r2SCAN predicts that SiGe:B (F-43m, N_B = 2.2×10²⁰ cm⁻³, 0.926% of Ge sites) (long-range-ordered alloy, regularly spaced neutral dopants, constrained to the pristine r2SCAN cell, no SO coupling) (remark: not checked against measurements) has a dopant scattering potential for holes (rms matrix element times cell volume, between states 0.38 Å⁻¹ apart and 0.14 eV from the band edge) of 45 eV Å³.
r²SCAN ΔSCF predicts that the Sn–N complex (Sn_In–N_O) in bixbyite indium oxide (charge 0, on the In site with 6 O at 2.18 Å, atom: In with 1 N at 2.12 Å and 5 O at 2.17 to 2.27 Å, 2.1 Å from the defect) (remark: such values missed their lab check, which had only other elements) has a core-level In 3d binding-energy shift (relative to the same site in the perfect crystal) of -0.31 eV, a core-level In 3d binding-energy shift (relative to the mean over In's sites in the perfect crystal) of -0.30 eV, an initial-state part of the In 3d shift (relative to the same site in the perfect crystal) of -0.20 eV and a final-state (screening) part of the In 3d shift (relative to the same site in the perfect crystal) of -0.11 eV.
r2SCAN predicts that a Zn atom (bonded to 3 O; to 4 O without the defect; 2.37 Å from the defect) at an O vacancy (charge +2; the missing O was bonded to 1 Ga and 2 Zn; nearest metals Zn at 2.2 Å, Zn at 2.4 Å, Ga at 2.5 Å, Ga at 2.7 Å and Ga at 2.7 Å) in amorphous InGaZnO₄ cooled from the melt at 270 K/ps (remark: not checked against measurements; a learned potential made the glass; includes a lasting rearrangement of the glass; without the cell's charged background, about 0.2 eV higher per unit of positive charge; with the core hole its sign may differ) has an initial-state Zn 1s binding-energy shift (relative to its element's mean in the defect-free film) of 0.63 eV and an initial-state Zn 1s binding-energy shift (relative to the same atom without the defect) of 0.72 eV.
ωB97X-D3(BJ) predicts that gaseous ZrCl(OH)2⁻ (singlet, anion of: chlorodihydroxozirconium) has a Zr-Cl distance of 2.433 Å, a Zr-O distance (center to ligand) of 1.986 Å, a Cl-Zr-O angle of 121 degrees and a O-Zr-O angle of 117 degrees.
transition-state theory on rev-vdW-DF2//r²SCAN+rVV10 gives the reaction Si-H* + AcOH → Si-OAc* + H2 (AcOH = acetic acid) on H-terminated Si(100)-(2×1), one H per surface dimer atom (lateral cell area 1.18 nm², under 10 Pa of gas) (remark: not checked against measurements) a log10 of the rate constant of desorption of the gaseous product in s⁻¹ (250 °C) of 12.7.
r2SCAN predicts that an O atom (bonded to 2 In and 2 Zn; 3.75 Å from the defect) at interstitial H (charge -1; as a hydroxyl; nearest metals Ga at 2.4 Å, Zn at 2.5 Å, Ga at 2.8 Å, Ga at 2.9 Å and In at 3.0 Å) in a-InGaZnO (In:Ga:Zn = 4:2:3) (remark: such values missed their lab check; a learned potential made the glass; it may ionize in a larger cell; metals trap two of the electrons, and in HSE06 such forms are almost never as stable as charge +1; includes a lasting rearrangement of the glass) has a quadrupole coupling C_Q of ¹⁷O of 2.34 MHz and a field-gradient asymmetry η of 0.38.
HSE06 ΔSCF on r²SCAN+rVV10 geometries predicts that a Cl atom (in ClMoO2; bonded to Mo) of the adsorbed product of the step O-H* + MoO2Cl2 → O-MoO2Cl* + HCl on GaAs(110), with one OH on each top Ga and one H on each top As (coverage 0.74 per nm²) (remark: its lab check passed, but had no case like this; the surface is metastable, as it has a lower form; the product may have lower forms; less sure, as electrons probably drifted into a level that the hole pulls down) has a core-level Cl 2p3/2 binding energy (from the vacuum level of the adsorbate-free surface, calibrated to one measured line) of 204.63 eV.
a mean-field microkinetic model on r²SCAN+rVV10//rev-vdW-DF2 (worse than guessing on published processes) gives CoSi₂ growth on the Si-terminated CoSi₂(111) surface by thermal ALD with sequential pulses of Co(iPr-MeAMD)2 and then Si₃H₈ (doses: 10 Pa for 2 s then 100 Pa for 10 s, with 5 s purges, iPr-amd: N,N'-diisopropylacetamidinate) (remark: this model missed its lab check; growth from the precursor alone may be false; the precursor already loosens a ligand as it lands; the model has no sink for the precursor's carbon, so any that stays limits growth; the precursor may be bound too weakly, as this method favours another spin; saturation is unsure, as dense layers rebuild the surface; no growth of CoSi2, with solid C favoured; that may be false, as this functional puts deposition too far uphill; not yet steady) a net Co growth per cycle (200 °C) of 0.00 atoms/nm², a net Si growth per cycle (200 °C) of 0.0052 atoms/nm², a net Co growth per cycle (300 °C) of 0.0070 atoms/nm² and a net Si growth per cycle (300 °C) of 0.014 atoms/nm².